Simulation summary

When a (100) slab of tetragonal Mg2SnSiAs4 [I-4] (12.0 Å film) is calculated with r2SCAN meta-GGA, the calculated direct gap Eg,dir is 1.249 eV.
When neutral V_Pb (site 2 of 3) in trigonal Pb6S5Te [P-3m1] (36-atom cell) is calculated with ωB97X (remark: doubtful: a hybrid seldom loses a moment, so this one has probably kept a false state from its start), the calculated widest band gap in the vicinity of the Fermi level is 2.178 eV, the calculated E_gap (HOMO-LUMO) is 2.178 eV, the cell spin magnetic moment is 0.000 μB and the largest on-site spin moment is 0.000 μB.
When orthorhombic Sc4AlAs3Se3 [Pmm2] is calculated with DFT (PBEsol) (remark: doubtful), the hole eff. mass (directional harmonic avg.) is 1.503 m_e.
When tetragonal Fe2PtPdNi2 [P4/mmm] is calculated with r²SCAN+rVV10, the mean atomic volume is 12.6 Å³/atom.